At the N12 level, Li2AgAuP4 [P1] (1 + 1 superlattice) (remark: doubtful) shows a hole eff. mass (directional harmonic avg.) of 0.462 m₀.